Q: What does r2SCAN give for Ta6MoFe5 (#65)?
A: The PDOS(EF) of tantalum 5d orbitals per eV per atom of Ta is 0.61, the PDOS(EF) of molybdenum 4d orbitals per eV per atom of Mo is 0.28 and the PDOS(EF) of iron 3d orbitals per eV per atom of Fe is 0.59.

Task: estimate the r2SCAN result for Sr5Ag2O8 (#139).
Answer: mean Bader atomic volume of silver 15.1 Å³, mean Bader atomic volume of strontium 16.1 Å³ and mean Bader atomic volume of oxygen 14.3 Å³

Task: estimate the r2SCAN result for Tb3AlC (#221).
Answer: modulus of elasticity in shear 65.3 GPa, Young's modulus 154 GPa, Poisson's ratio 0.18, mass per unit volume 7.26 g cm⁻³, bulk modulus of elasticity 81.3 GPa and universal anisotropy index (5G_V/GR + KV/KR − 6) 0.03

Task: estimate the r2SCAN result for Ca2MgIr3 (P63/mmc).
Answer: Ir spin moment magnitude (with SOC) 0.00 Bohr magnetons and spin contribution to the total magnetic moment with SOC 0.00 μB per formula unit